- monoclinic InGeF7 (P21): r2SCAN Pugh's ductility index (B/G) 1.42, longitudinal sound velocity vL 4.60 km s⁻¹, sound velocity vT (shear mode) 2.77 km s⁻¹, average sound velocity 3.07 km s⁻¹, Debye temperature θD 396 K, amorphous limit of the lattice thermal conductivity 1.1 W m⁻¹ K⁻¹
- tetragonal SnAuMg2Sr (I4mm): r2SCAN average Bader volume of Sr 21.2 Å3, average Bader volume of Mg 8.1 Å3, average Bader volume of Au 44.3 Å3, average Bader volume of Sn 46.9 Å3
- monoclinic SnNiSbO6 (C2/c): r2SCAN+U Vzz at the Sb nucleus -7.18 ×10²¹ V/m², asymmetry parameter η of the Sb EFG tensor 0.90, abs(CQ) for Sb 94.3 MHz, highest zero-field quadrupole resonance frequency of the Sb nuclei 25.4 MHz
- rhombohedral OsTh2I2 (R-3m): r2SCAN+rVV10 Vzz at the Th nucleus -17.5 ×10²¹ V/m², asymmetry parameter η of the Th EFG tensor 0.00, abs(CQ) for Th 1312 MHz, highest zero-field quadrupole resonance frequency of the Th nuclei 394 MHz, Vzz at the I nucleus 5.69 ×10²¹ V/m², asymmetry parameter η of the I EFG tensor 0.00
- orthorhombic HfInCuTe2Se (Cmcm): r2SCAN+rVV10 n(Cu 3d) per atom summed over filled states 9.7, occupied Cu 3d band center relative to the valence band maximum -2.87 eV, n(In 5s) per atom summed over filled states 1.8, occupied In 5s band center relative to the valence band maximum -3.85 eV, n(In 5p) per atom summed over filled states 1.1, n(Hf 5d) per atom summed over filled states 2.9
- cubic Ga8Zn3 (Pm-3m): r2SCAN average Bader volume of Zn 15.8 Å3, average Bader volume of Ga 18.9 Å3
- HfZr5C4 (C2/m): r2SCAN plasma energy 2.33 eV, vF,rms 2.92 ×10⁵ m/s, resistivity–mean free path product (ρλ) 30.1 ×10⁻¹⁶ Ω m², lowest Drude plasma frequency 1.66 eV, Drude plasma energy (maximum over directions) 3.12 eV, product of resistivity and electron mean free path along the most favourable axis 18.3 ×10⁻¹⁶ Ω m²
- K2TiF6 (Fm-3m): r2SCAN n(K 3p) per atom summed over filled states 6.0, occupied K 3p band center relative to the valence band maximum -9.14 eV, n(Ti 3d) per atom summed over filled states 1.8, occupied Ti 3d band center relative to the valence band maximum -2.31 eV, n(F 2p) per atom summed over filled states 5.6, occupied F 2p band center relative to the valence band maximum -1.14 eV
- rhombohedral RhInBa3O6 (R-3c): r2SCAN + SOC hole-band spin splitting 0.00 meV, k-linear spin-splitting coefficient of the valence band 0.00 eV Å, magnitude of the conduction-band spin splitting 0.00 meV, conduction-band spin-splitting coefficient α 0.00 eV Å
- clinopyroxene MgCaGe2O6: r2SCAN + SOC hole-band spin splitting 0.00 meV, k-linear spin-splitting coefficient of the valence band 0.00 eV Å, magnitude of the conduction-band spin splitting 0.00 meV, conduction-band spin-splitting coefficient α 0.00 eV Å
- TaCrSi (Pnma): r2SCAN abs(CQ) for Cr 8.79 MHz, highest zero-field quadrupole resonance frequency of the Cr nuclei 4.45 MHz, Vzz at the Si nucleus -0.71 ×10²¹ V/m², asymmetry parameter η of the Si EFG tensor 0.92
- C14H22CoN4O10 (P-1): r2SCAN+rVV10 Pugh's ductility index (B/G) 2.35, longitudinal sound velocity vL 4.06 km s⁻¹, sound velocity vT (shear mode) 2.11 km s⁻¹, average sound velocity 2.37 km s⁻¹, Debye temperature θD 342 K, amorphous limit of the lattice thermal conductivity 1.1 W m⁻¹ K⁻¹